Nb3Mn3GeSiB (space group No. 174) was studied in DFT-PBEsol, where its E_f equals -0.54 eV atom⁻¹.

rock salt LiCl (element: Li, temperature: 600, vacancies: 2) was studied in PET-MAD, by classical dynamics, where its base-10 logarithm of the lithium tracer diffusivity D* (or its upper bound) at 600 K and 2% vacancies on the Li sublattice, by MD using a universal MLIP equals -6.48 cm²/s, its log₁₀ of the MD-simulated 600 K Li ionic conductivity σ (Li vacancy fraction 2%, universal MLIP, may be an upper limit) equals -1.43 S/cm and its activation energy of lithium self-diffusion with 2% vacancies on the lithium sublattice from molecular dynamics with a universal machine-learning interatomic potential equals 0.41 eV.

Within r2SCAN+DMFT at 600 K with a fixed double counting, Ti6Mn9Ga2Si (space group No. 164) (double counting: fixed, bands: r2scan, kelvin: 600) is found to have a proportion of states on the magnetic ions at the poorer edge of the DMFT band gap, defined as 0 if the gap is absent or set by a broad band of 0.00 %.

Within mBJ, RbK2LiGe2Si2 (space group No. 62) is found to have a mBJ-calculated energy gap E_g of 2.02 eV.